Formula & Symmetry & Case & Functional & Remark & Result & experiment \\
\hline
Ca1 Mn1 Si1 & P4/nmm & (100) face, 9.7-Å-thick slab & DFT-LDA & - & work function Φ 3.56 eV & - \\
Ge1 N8 Si1 Sn4 & Pm & - & HSE06@PBE & - & calculated energy gap 2.11 eV & - \\
TiZrN2 & P4/mmm & (110) surface, 4.4 Å film & r²SCAN & - & E$_{surf}$ 1.48 J/m^2 & - \\
Al4 As2 P1 Sb1 & P-42m & - & r²SCAN & - & conduction-band effective mass 0.22 m0 & - \\
Si1 Ti1 & Cmmm & - & SevenNet-l3i5 (machine-learned potential) & - & V/N 14.7 Å3/atom & - \\
Ge2 Se1 Te1 & P2$_{1}$/m & - & HSE06@PBE & - & calculated E$_{g}$^dir 0.929 eV & - \\
Cs1 Mn2 P2 & I4/mmm & (101) face, 7.4-Å-thick slab & GGA-PBE & - & E$_{surf}$ 0.75 J/m^2 & - \\
rhombohedral Sb & - & biaxially strained by -1% in the (0001) plane & GGA-PBEsol & - & unit-cell edge length a 4.281 Å; length of lattice vector c 11.17 Å & unstrained Sb (α, R-3m): a = 4.308, c = 11.274 Å (298 K, average of several determinations, X-ray diffraction) \\
Mo1 W2 & Fmmm & (010) face, 11.1-Å-thick slab & GGA-PBEsol & - & E$_{surf}$ 3.44 J/m^2 & - \\
Ni2 Se2 Tl1 & I4/mmm & (101) face, 11.0-Å-thick slab & GGA-PBEsol & - & density of states within about 0.2 eV of the Fermi energy 0.855 states/eV per atom & - \\
In1 Ni2 Sc2 & P4/mbm & (100) face, 10.6-Å-thick slab & GGA-PBE & doubtful: it includes the strain energy of another functional's geometry & E$_{surf}$ 1.44 J/m^2 & - \\
Sc5Cl8 & C2/m & sheet, 2 layers & DFT-LDA & - & work function Φ 3.73 eV & - \\
C5 Si4 Sn1 & Cm & neutral carbon vacancy (V$_{\mathrm{C}}$) (site 3 of 5), simulation box of 30 atoms & GGA-PBEsol & - & mean radial displacement of the defect's first coordination shell (positive outward) 0.009 Å; displacement d$_{max}$ of the most displaced host atom 0.109 Å & - \\
Mo1 Se2 Te2 W1 & Pmn2$_{1}$ & two-dimensional (2D) nanosheet, 1-layer & r2SCAN+D3(BJ) & - & formation energy -0.28 eV atom⁻¹ & - \\
InGaSe2 & P63mc & sheet, 1 layer & DFT-LDA & doubtful & CBM depth below vacuum 4.35 eV & - \\
FeB-type HfSi & - & (001) face, 7.8-Å-thick slab & revPBE & - & density of states within about 0.2 eV of the Fermi energy 0.772 states/eV per atom & - \\